Computed values

pair of neutral Ru and Xe atoms in vacuum, lowest-energy state found, with respect to the isolated atoms by scalar-relativistic Hartree-Fock (remark: not checked against measurements) -> interaction energy (0.35 Å apart) 8940.3 eV, interaction energy (0.4 Å apart) 6180.4 eV, interaction energy (0.45 Å apart) 4472.3 eV, interaction energy (0.5 Å apart) 3331.8 eV, interaction energy (0.6 Å apart) 1908.6 eV, interaction energy (0.7 Å apart) 1108.6 eV
pair of neutral P and Xe atoms in vacuum, lowest-energy state found, with respect to the isolated atoms by scalar-relativistic PBE0 (remark: not checked against measurements) -> interaction energy (1.2 Å apart) 76.81 eV, interaction energy (1.3 Å apart) 53.34 eV, interaction energy (1.4 Å apart) 36.66 eV, interaction energy (1.5 Å apart) 25.02 eV, interaction energy (1.6 Å apart) 17.00 eV, interaction energy (1.8 Å apart) 7.883 eV
pair of neutral Li and C atoms in vacuum, lowest-energy state found, with respect to the isolated atoms by scalar-relativistic ωB97M-V (remark: not checked against measurements) -> interaction energy (1.2 Å apart) 2.464 eV, interaction energy (1.3 Å apart) 0.484 eV, interaction energy (1.4 Å apart) -0.841 eV, interaction energy (1.5 Å apart) -1.698 eV
pair of neutral Al and Te atoms in vacuum, lowest-energy state found, with respect to the isolated atoms by scalar-relativistic Hartree-Fock (remark: not checked against measurements) -> interaction energy (0.5 Å apart) 1286.3 eV, interaction energy (0.6 Å apart) 762.4 eV, interaction energy (0.7 Å apart) 473.8 eV, interaction energy (0.8 Å apart) 290.8 eV, interaction energy (0.9 Å apart) 181.4 eV, interaction energy (1 Å apart) 117.1 eV
pair of neutral He and Ag atoms in vacuum, lowest-energy state found, with respect to the isolated atoms by scalar-relativistic CCSD(T) (remark: not checked against measurements) -> interaction energy (1.3 Å apart) 4.758 eV, interaction energy (1.4 Å apart) 3.197 eV, interaction energy (1.5 Å apart) 2.208 eV, interaction energy (1.6 Å apart) 1.570 eV, interaction energy (1.8 Å apart) 0.857 eV, interaction energy (2 Å apart) 0.501 eV
pair of neutral Mo and Pb atoms in vacuum, lowest-energy state found, with respect to the isolated atoms by scalar-relativistic PBE0 (remark: not checked against measurements; lacks spin-orbit coupling, which matters here) -> interaction energy (1.1 Å apart) 190.5 eV, interaction energy (1.2 Å apart) 126.9 eV, interaction energy (1.3 Å apart) 85.53 eV, interaction energy (1.4 Å apart) 58.06 eV, interaction energy (1.5 Å apart) 39.14 eV, interaction energy (1.6 Å apart) 26.07 eV
pair of neutral P and Tl atoms in vacuum, lowest-energy state found, with respect to the isolated atoms by scalar-relativistic MP2 (remark: not checked against measurements) -> interaction energy (0.5 Å apart) 1759.7 eV, interaction energy (0.6 Å apart) 995.5 eV, interaction energy (0.7 Å apart) 600.5 eV, interaction energy (0.8 Å apart) 365.9 eV, interaction energy (0.9 Å apart) 224.4 eV
an isolated pair of neutral K and Sr atoms, lowest electronic state found, relative to the separate atoms by scalar-relativistic PBE0 (remark: not checked against measurements) -> interaction energy (1.2 Å apart) 70.56 eV, interaction energy (1.3 Å apart) 50.23 eV, interaction energy (1.4 Å apart) 36.33 eV, interaction energy (1.5 Å apart) 26.55 eV, interaction energy (1.6 Å apart) 19.52 eV, interaction energy (1.8 Å apart) 10.89 eV
pair of neutral Ne and Ti atoms in vacuum, lowest-energy state found, with respect to the isolated atoms by scalar-relativistic Hartree-Fock (remark: not checked against measurements) -> interaction energy (2.6 Å apart) 0.385 eV, interaction energy (2.8 Å apart) 0.275 eV
pair of neutral Li and Sr atoms in vacuum, lowest-energy state found, with respect to the isolated atoms by scalar-relativistic CCSD(T) (remark: not checked against measurements) -> interaction energy (0.8 Å apart) 76.12 eV, interaction energy (0.9 Å apart) 52.67 eV, interaction energy (1 Å apart) 36.83 eV, interaction energy (1.1 Å apart) 25.89 eV, interaction energy (1.2 Å apart) 18.35 eV, interaction energy (1.8 Å apart) 3.672 eV
pair of neutral K and Ca atoms in vacuum, lowest-energy state found, with respect to the isolated atoms by scalar-relativistic MP2 (remark: not checked against measurements) -> interaction energy (0.2 Å apart) 7443.4 eV, interaction energy (0.25 Å apart) 4805.0 eV, interaction energy (0.3 Å apart) 3193.2 eV, interaction energy (0.35 Å apart) 2189.4 eV, interaction energy (0.4 Å apart) 1560.1 eV, interaction energy (0.45 Å apart) 1147.7 eV
an isolated pair of neutral B and Nb atoms, lowest electronic state found, relative to the separate atoms by scalar-relativistic PBE0 (remark: not checked against measurements) -> interaction energy (0.9 Å apart) 56.82 eV, interaction energy (1 Å apart) 33.71 eV, interaction energy (1.1 Å apart) 19.40 eV, interaction energy (1.2 Å apart) 10.65 eV, interaction energy (1.3 Å apart) 5.128 eV, interaction energy (1.4 Å apart) 1.593 eV
pair of neutral In and Pb atoms in vacuum, lowest-energy state found, with respect to the isolated atoms by scalar-relativistic MP2 (remark: not checked against measurements) -> interaction energy (0.9 Å apart) 546.6 eV, interaction energy (1 Å apart) 349.2 eV, interaction energy (1.1 Å apart) 225.0 eV
an isolated pair of neutral Ge and Ag atoms, lowest electronic state found, relative to the separate atoms by scalar-relativistic MP2 (remark: not checked against measurements) -> interaction energy (0.8 Å apart) 428.3 eV, interaction energy (0.9 Å apart) 270.1 eV, interaction energy (1 Å apart) 168.8 eV, interaction energy (1.1 Å apart) 103.9 eV, interaction energy (1.2 Å apart) 64.09 eV, interaction energy (1.3 Å apart) 39.61 eV
pair of neutral Ar and Y atoms in vacuum, lowest-energy state found, with respect to the isolated atoms by scalar-relativistic r2SCAN (remark: not checked against measurements) -> interaction energy (0.25 Å apart) 7691.8 eV, interaction energy (0.3 Å apart) 5043.6 eV, interaction energy (0.35 Å apart) 3511.7 eV, interaction energy (0.4 Å apart) 2511.2 eV, interaction energy (0.45 Å apart) 1785.2 eV, interaction energy (0.5 Å apart) 1302.5 eV
pair of neutral Zr and Sn atoms in vacuum, lowest-energy state found, with respect to the isolated atoms by scalar-relativistic Hartree-Fock (remark: not checked against measurements) -> interaction energy (1.3 Å apart) 75.29 eV, interaction energy (1.4 Å apart) 52.15 eV, interaction energy (1.5 Å apart) 35.93 eV, interaction energy (1.6 Å apart) 24.78 eV, interaction energy (1.8 Å apart) 11.85 eV, interaction energy (2 Å apart) 5.360 eV
pair of neutral Fe and Ag atoms in vacuum, lowest-energy state found, with respect to the isolated atoms by scalar-relativistic LDA (remark: not checked against measurements) -> interaction energy (0.3 Å apart) 7829.3 eV, interaction energy (0.35 Å apart) 5259.9 eV, interaction energy (0.4 Å apart) 3655.3 eV, interaction energy (0.45 Å apart) 2622.5 eV, interaction energy (0.5 Å apart) 1930.9 eV, interaction energy (0.6 Å apart) 1026.4 eV
an isolated pair of neutral C and Ne atoms, lowest electronic state found, relative to the separate atoms by scalar-relativistic ωB97M-V (remark: not checked against measurements) -> interaction energy (0.3 Å apart) 669.6 eV, interaction energy (0.35 Å apart) 477.2 eV, interaction energy (0.4 Å apart) 341.9 eV, interaction energy (0.45 Å apart) 246.0 eV, interaction energy (0.5 Å apart) 178.3 eV, interaction energy (0.6 Å apart) 96.36 eV
pair of neutral V and Os atoms in vacuum, lowest-energy state found, with respect to the isolated atoms by scalar-relativistic Hartree-Fock (remark: not checked against measurements; lacks spin-orbit coupling, which matters here) -> interaction energy (1.6 Å apart) 8.065 eV, interaction energy (1.8 Å apart) 3.831 eV
an isolated pair of neutral Cl and Mn atoms, lowest electronic state found, relative to the separate atoms by scalar-relativistic MP2 (remark: not checked against measurements; less sure, as one determinant describes the pair poorly) -> interaction energy (1.5 Å apart) 5.301 eV, interaction energy (1.6 Å apart) 2.416 eV
pair of neutral Kr and Rb atoms in vacuum, lowest-energy state found, with respect to the isolated atoms by scalar-relativistic r2SCAN (remark: not checked against measurements) -> interaction energy (0.3 Å apart) 8500.1 eV, interaction energy (0.35 Å apart) 5751.6 eV, interaction energy (0.4 Å apart) 3983.5 eV, interaction energy (0.45 Å apart) 2868.7 eV, interaction energy (0.5 Å apart) 2144.4 eV, interaction energy (0.6 Å apart) 1164.8 eV
pair of neutral Fe and Pd atoms in vacuum, lowest-energy state found, with respect to the isolated atoms by scalar-relativistic Hartree-Fock (remark: not checked against measurements) -> interaction energy (1.3 Å apart) 34.25 eV, interaction energy (1.4 Å apart) 22.92 eV, interaction energy (1.5 Å apart) 14.77 eV, interaction energy (1.6 Å apart) 9.300 eV, interaction energy (1.8 Å apart) 3.389 eV, interaction energy (2 Å apart) 0.897 eV
pair of neutral Si and Cr atoms in vacuum, lowest-energy state found, with respect to the isolated atoms by scalar-relativistic LDA (remark: not checked against measurements) -> interaction energy (0.15 Å apart) 11443.8 eV, interaction energy (0.2 Å apart) 6539.8 eV, interaction energy (0.25 Å apart) 4159.8 eV, interaction energy (0.3 Å apart) 2795.4 eV, interaction energy (0.35 Å apart) 1892.0 eV, interaction energy (0.4 Å apart) 1319.6 eV
pair of neutral Mg and Ca atoms in vacuum, lowest-energy state found, with respect to the isolated atoms by scalar-relativistic CCSD(T) (remark: not checked against measurements) -> interaction energy (2.2 Å apart) 3.372 eV, interaction energy (3.25 Å apart) 0.144 eV, interaction energy (3.5 Å apart) 0.021 eV